Computed values

Compound & Space group & Case & Method & Remark & E_surf [J/m2] \\
\hline
rhombohedral ordered AlP0.5As0.5 & R3m & (11-20) face, slab thickness = 3.9 Å & r2SCAN & doubtful: it includes the strain energy of another functional's geometry & 0.7 \\